{"formula": "Ti₂MoH₂", "sg": "I4/mmm", "xc": "PBEsol", "electron-phonon-coupling-weighted log-average phonon energy [meV]": 20.8, "London penetration depth λL in the clean limit [nm]": 51, "clean-limit coherence length [nm]": 72, "relative width of the superconducting gap distribution on the Fermi surface [%]": 44, "λ⟨ω²⟩ [meV²]": 1156}
{"formula": "ZnMnO₂", "sg": "Pmc2₁", "xc": "r2SCAN+U", "largest local moment [Bohr magnetons]": 4.02, "magnetization [T]": 0.00, "energy change from FM to the most stable non-FM ordering [meV per magnetic atom]": -82}
{"formula": "As₂PTe₃I₃", "sg": "P31m", "xc": "HSE06", "computed band gap Eg [eV]": 1.34}
{"formula": "Ba₂Sn(BO₃)₂", "sg": "C2/m", "xc": "HSE06", "computed direct band gap [eV]": 3.37}